Compound  Space group  Theory  Result
Zn₂Sc₂Y  Cmcm  r2SCAN  ⟨q_Bader⟩(Y) 1.36 e; ⟨q_Bader⟩(Zn) -1.60 e
Al₄Au₉Ag₂  P3̄m1  r2SCAN  ⟨q_Bader⟩(Ag) 0.18 e; ⟨q_Bader⟩(Au) -0.89 e; ⟨q_Bader⟩(Al) 1.91 e
LaPtAg  Cmcm  r2SCAN  ⟨q_Bader⟩(La) 1.58 e; ⟨q_Bader⟩(Pt) -1.17 e; ⟨q_Bader⟩(Ag) -0.40 e
Zr₃Si  Pnma  r2SCAN  ⟨q_Bader⟩(Zr) 0.74 e; ⟨q_Bader⟩(Si) -2.23 e
AlCoMnB₂  Amm2  r2SCAN  ⟨q_Bader⟩(Mn) 0.18 e; ⟨q_Bader⟩(Co) -0.28 e; ⟨q_Bader⟩(Al) 1.78 e; ⟨q_Bader⟩(B) -0.84 e
AgCs₂Cl₃  Pnma  r²SCAN+rVV10  ⟨q_Bader⟩(Cs) 0.86 e; ⟨q_Bader⟩(Ag) 0.52 e; ⟨q_Bader⟩(Cl) -0.75 e
Mo₇Sc₆  R3̄m  r2SCAN  ⟨q_Bader⟩(Sc) 1.28 e; ⟨q_Bader⟩(Mo) -1.10 e
ZnSb  P-1  r²SCAN+rVV10  ⟨q_Bader⟩(Zn) 0.31 e; ⟨q_Bader⟩(Sb) -0.31 e
C8H4BrNO3  Pna21  r²SCAN+rVV10  ⟨q_Bader⟩(C) 0.52 e; ⟨q_Bader⟩(H) 0.22 e; ⟨q_Bader⟩(O) -1.20 e; ⟨q_Bader⟩(N) -1.36 e; ⟨q_Bader⟩(Br) -0.07 e
Sc8Fe2Pt  C2/m  r2SCAN  ⟨q_Bader⟩(Sc) 1.17 e; ⟨q_Bader⟩(Fe) -3.02 e; ⟨q_Bader⟩(Pt) -3.29 e
Mn₂Zr₃Mg  P4/mmm  r2SCAN  ⟨q_Bader⟩(Mg) 1.15 e; ⟨q_Bader⟩(Zr) 0.19 e; ⟨q_Bader⟩(Mn) -0.85 e
Co₂YGeSi  I4mm  r2SCAN  ⟨q_Bader⟩(Y) 1.72 e; ⟨q_Bader⟩(Co) -0.50 e; ⟨q_Bader⟩(Ge) -0.62 e; ⟨q_Bader⟩(Si) -0.11 e
C₁₄H₁₆Cl₂PtS₂  P1̄  r²SCAN+rVV10  ⟨q_Bader⟩(Pt) 0.43 e; ⟨q_Bader⟩(C) -0.06 e; ⟨q_Bader⟩(H) 0.08 e; ⟨q_Bader⟩(S) 0.15 e; ⟨q_Bader⟩(Cl) -0.53 e
AuAg₃O₂  R3̄m  r2SCAN  ⟨q_Bader⟩(Ag) 0.54 e; ⟨q_Bader⟩(Au) 0.34 e; ⟨q_Bader⟩(O) -0.98 e
Al₃Cr₂V₄C₃  C2/c  r2SCAN  ⟨q_Bader⟩(V) 1.06 e; ⟨q_Bader⟩(Cr) 0.56 e; ⟨q_Bader⟩(Al) -0.11 e; ⟨q_Bader⟩(C) -1.69 e
PdNi₃La₂Sb₄  P4̄m2  r2SCAN  ⟨q_Bader⟩(La) 1.56 e; ⟨q_Bader⟩(Ni) -0.39 e; ⟨q_Bader⟩(Pd) -0.69 e; ⟨q_Bader⟩(Sb) -0.32 e